Relaxed structures from a DFT study of a CuInP2S6-type monolayer of AgSbP2Se6

They can include metastable forms, forms that only their symmetry keeps from distorting, and reference structures, such as a clean host or a free molecule. Many lattices were held, and may come from another functional.

A free-standing sheet (1 Ag, 2 P, 1 Sb and 6 Se atoms), relaxed in r2SCAN+rVV10:
10
Lattice="5.7282 -3.3072 0 5.7282 3.3072 0 0 0 18" pbc="T T F"
Se 5.696 -1.218 7.219
Se 1.824 -1.018 7.22
Se 3.931 2.234 7.223
P 5.727 3.306 7.868
Ag 3.829 0 9.035
Sb 7.636 0 8.988
P 5.728 -3.307 10.128
Se 7.537 -2.261 10.782
Se 9.644 1.044 10.782
Se 5.731 1.22 10.788

A free-standing sheet (1 Ag, 2 P, 1 Sb and 6 Se atoms), relaxed in r2SCAN+rVV10 with the lattice free:
10
Lattice="5.7282 -3.3072 0 5.7282 3.3072 0 0 0 18" pbc="T T F"
Se 5.714 -1.217 7.218
Se 1.817 -1.032 7.218
Se 3.926 2.25 7.218
P 0 0 7.87
Ag 3.819 0 9
Sb 7.638 0 9
P 0 0 10.13
Se 3.926 -2.25 10.782
Se 1.817 1.032 10.782
Se 5.714 1.217 10.782

A free-standing sheet (1 Ag, 2 P, 1 Sb and 6 Se atoms), relaxed in r2SCAN:
10
Lattice="5.7658 -3.3289 0 5.7658 3.3289 0 0 0 18" pbc="T T F"
Se 5.742 -1.237 7.226
Se 1.822 -1.027 7.226
Se 3.961 2.261 7.23
P 5.764 3.328 7.87
Ag 3.855 0 9.034
Sb 7.687 0 8.989
P 5.765 -3.328 10.128
Se 7.575 -2.277 10.775
Se 9.715 1.041 10.776
Se 5.773 1.239 10.781

A free-standing sheet (1 Ag, 2 P, 1 Sb and 6 Se atoms), relaxed in r2SCAN with the lattice free:
10
Lattice="5.7658 -3.3289 0 5.7658 3.3289 0 0 0 18" pbc="T T F"
Se 5.758 -1.236 7.225
Se 1.816 -1.04 7.225
Se 3.957 2.276 7.225
P 0 0 7.871
Ag 3.844 0 9
Sb 7.688 0 9
P 0 0 10.129
Se 3.957 -2.276 10.775
Se 1.816 1.04 10.775
Se 5.758 1.236 10.775

A free-standing sheet (1 Ag, 2 P, 1 Sb and 6 Se atoms), relaxed in PBEsol with the lattice free:
10
Lattice="5.6659 -3.2712 0 5.6659 3.2712 0 0 0 18" pbc="T T F"
Se 5.352 -1.162 7.378
Se 1.983 -0.783 7.378
Se 3.996 1.945 7.378
P 0 0 7.913
Sb 7.555 0 8.879
Ag 3.777 0 9.633
P 0 0 10.169
Se 7.369 -2.036 10.864
Se 9.411 0.857 10.864
Se 5.884 1.179 10.864

A free-standing sheet (1 Ag, 2 P, 1 Sb and 6 Se atoms), relaxed in PBEsol:
10
Lattice="5.6659 -3.2712 0 5.6659 3.2712 0 0 0 18" pbc="T T F"
Se 5.349 -1.161 7.262
Se 1.983 -0.781 7.259
Se 3.996 1.943 7.261
P 5.665 -3.271 7.794
Sb 7.554 0.001 8.759
Ag 3.78 -0.002 9.522
P 0 0 10.05
Se 7.369 -2.035 10.744
Se 9.41 0.855 10.747
Se 5.887 1.18 10.747

A free-standing sheet (1 Ag, 2 P, 1 Sb and 6 Se atoms), relaxed in PBEsol with the lattice free:
10
Lattice="5.6943 -3.2876 0 5.6943 3.2876 0 0 0 18" pbc="T T F"
Se 5.655 -1.185 7.233
Se 1.841 -1.017 7.233
Se 3.893 2.202 7.233
P 0 0 7.872
Ag 3.796 0 9
Sb 7.592 0 9
P 0 0 10.128
Se 3.893 -2.202 10.767
Se 1.841 1.017 10.767
Se 5.655 1.185 10.767

A free-standing sheet (1 Ag, 2 P, 1 Sb and 6 Se atoms), relaxed in PBEsol:
10
Lattice="5.6659 -3.2712 0 5.6659 3.2712 0 0 0 18" pbc="T T F"
Se 5.626 -1.172 7.224
Se 1.838 -1.015 7.223
Se 3.869 2.187 7.223
P 0 0 7.87
Ag 3.776 0 9
Sb 7.555 0 9
P 0 0 10.13
Se 3.869 -2.187 10.777
Se 1.838 1.015 10.777
Se 5.626 1.172 10.776

A free-standing sheet (1 Ag, 2 P, 1 Sb and 6 Se atoms), relaxed in PBEsol while held at one point of the path of reversal:
10
Lattice="5.6659 -3.2712 0 5.6659 3.2712 0 0 0 18" pbc="T T F"
Se 5.625 -1.174 7.223
Se 1.835 -1.014 7.226
Se 3.864 2.186 7.229
P 5.664 3.27 7.872
Ag 3.792 -0.002 9.003
Sb 7.553 0.001 9.003
P 5.665 -3.27 10.133
Se 3.866 -2.187 10.778
Se 1.838 1.014 10.777
Se 5.626 1.175 10.784

A free-standing sheet (2 Ag, 4 P, 2 Sb and 12 Se atoms), relaxed in PBEsol:
20
Lattice="5.6659 -3.2712 0 11.3319 6.5425 0 0 0 18" pbc="T T F"
Se 5.352 -1.162 7.257
Se 1.983 -0.783 7.257
Se 3.996 1.945 7.257
Se 11.018 2.109 7.257
Se 7.649 2.488 7.257
Se 9.662 5.216 7.257
P 0 0 7.792
P 5.666 3.271 7.792
Sb 7.555 0 8.758
Sb 13.221 3.271 8.758
Ag 3.777 0 9.512
Ag 9.443 3.271 9.512
P 0 0 10.048
P 5.666 3.271 10.048
Se 7.369 -2.036 10.743
Se 9.411 0.857 10.743
Se 5.884 1.179 10.743
Se 13.035 1.235 10.743
Se 15.077 4.129 10.743
Se 11.55 4.45 10.743

A free-standing sheet (1 Ag, 2 P, 1 Sb and 6 Se atoms), relaxed in LDA with the lattice free:
10
Lattice="5.6088 -3.2382 0 5.6088 3.2382 0 0 0 18" pbc="T T F"
Se 5.251 -1.135 7.397
Se 2 -0.741 7.397
Se 3.967 1.877 7.397
P 0 0 7.907
Sb 7.478 0 8.848
Ag 3.739 0 9.683
P 0 0 10.153
Se 7.298 -1.995 10.846
Se 9.296 0.841 10.846
Se 5.841 1.153 10.846

A free-standing sheet (1 Ag, 2 P, 1 Sb and 6 Se atoms), relaxed in LDA:
10
Lattice="5.6088 -3.2382 0 5.6088 3.2382 0 0 0 18" pbc="T T F"
Se 5.249 -1.134 7.28
Se 2 -0.74 7.277
Se 3.967 1.876 7.278
P 0 0 7.787
Sb 7.478 0 8.727
Ag 3.741 -0.001 9.572
P 0 0 10.034
Se 7.298 -1.994 10.727
Se 9.295 0.839 10.728
Se 5.843 1.154 10.728

A free-standing sheet (1 Ag, 2 P, 1 Sb and 6 Se atoms), relaxed in LDA with the lattice free:
10
Lattice="5.6348 -3.2532 0 5.6348 3.2532 0 0 0 18" pbc="T T F"
Se 5.576 -1.158 7.243
Se 1.844 -0.997 7.243
Se 3.85 2.155 7.243
P 0 0 7.874
Ag 3.757 0 9
Sb 7.513 0 9
P 0 0 10.126
Se 3.85 -2.155 10.757
Se 1.844 0.997 10.757
Se 5.576 1.158 10.757

A free-standing sheet (1 Ag, 2 P, 1 Sb and 6 Se atoms), relaxed in LDA:
10
Lattice="5.6088 -3.2382 0 5.6088 3.2382 0 0 0 18" pbc="T T F"
Se 5.55 -1.146 7.234
Se 1.841 -0.995 7.233
Se 3.827 2.141 7.234
P 0 0 7.872
Ag 3.739 0 9
Sb 7.479 0 9
P 0 0 10.128
Se 3.827 -2.141 10.766
Se 1.841 0.995 10.767
Se 5.55 1.146 10.766

A free-standing sheet (1 Ag, 2 P, 1 Sb and 6 Se atoms), relaxed in LDA while held at one point of the path of reversal:
10
Lattice="5.6088 -3.2382 0 5.6088 3.2382 0 0 0 18" pbc="T T F"
Se 5.549 -1.148 7.234
Se 1.839 -0.994 7.237
Se 3.824 2.141 7.239
P 5.607 3.237 7.875
Ag 3.752 -0.001 9.003
Sb 7.477 0.001 9.003
P 5.608 -3.237 10.131
Se 3.825 -2.141 10.768
Se 1.841 0.994 10.766
Se 5.55 1.149 10.774

A free-standing sheet (2 Ag, 4 P, 2 Sb and 12 Se atoms), relaxed in LDA:
20
Lattice="5.6088 -3.2382 0 11.2176 6.4765 0 0 0 18" pbc="T T F"
Se 6.069 -1.361 6.734
Se 13.12 5.115 7
Se 9.514 5.345 7.007
Se 3.841 2.2 7.45
Se 10.897 2.154 7.522
P 11.351 6.35 7.552
Se 7.586 2.551 7.736
Ag 4.116 -0.29 8.076
P 11.192 0.099 8.203
Sb 13.114 3.13 8.893
Sb 7.372 -0.03 9.106
P 0.097 0.027 9.796
Ag 8.91 3.42 9.922
Se 4.023 -1.872 10.264
P 11.042 0.053 10.448
Se 2.023 0.802 10.479
Se 11.204 4.427 10.55
Se 9.088 0.967 11
Se 5.484 1.197 10.994
Se 12.613 1.337 11.266

A free-standing sheet (2 Ag, 4 P, 2 Sb and 12 Se atoms), relaxed in LDA:
20
Lattice="5.6088 -3.2382 0 11.2176 6.4765 0 0 0 18" pbc="T T F"
Se 5.251 -1.135 7.275
Se 2 -0.741 7.275
Se 3.967 1.877 7.275
Se 10.86 2.103 7.275
Se 7.609 2.497 7.275
Se 9.575 5.115 7.275
P 0 0 7.785
P 5.609 3.238 7.785
Sb 7.478 0 8.726
Sb 13.087 3.238 8.726
Ag 3.739 0 9.561
Ag 9.348 3.238 9.561
P 0 0 10.032
P 5.609 3.238 10.032
Se 7.298 -1.995 10.725
Se 9.296 0.841 10.725
Se 5.841 1.153 10.725
Se 12.907 1.243 10.725
Se 14.905 4.08 10.725
Se 11.45 4.392 10.725
